Computed values

[r²SCAN+rVV10 with HSE06 band edges] CsAsSe₂ (Pbca, orthorhombic), selenium vacancy defect (Vac_Se), Wyckoff 8c, x = 0.14, y = 0.03, z = 0.42, in the chemical potential limit that most favors the defect (remark: further charges may be stable): energy of formation for net charge +1 with the electron chemical potential at the VBM = 0.62 eV, energy of formation for net charge 0 with the electron chemical potential at the VBM = 1.14 eV
[r²SCAN+U] GdV₀.₂₅Al₀.₇₅O₃ (Pnma, orthorhombic), randomly mixed alloy: cell volume per atom = 10.7 A^3/atom
[DFT (r2SCAN)] ilmenite-type CaSnO₃: first-neighbor distance r(Sn–O) = 2.06 angstrom, first-neighbor distance r(Ca–O) = 2.29 angstrom
[r²SCAN+U] Fe(TeO₃)F (P2₁/c, monoclinic), (0 1 0) surface plane, terminated by F (out of O₂F), with a half layer of Fe, Te, O, O₂F, 2 O (out of O₂F) and O beneath: filled surface-state level above Ev = 0.12 eV, depth of empty surface states below the conduction band minimum = 0.12 eV, directionally averaged tensile surface stress = -0.3 N/m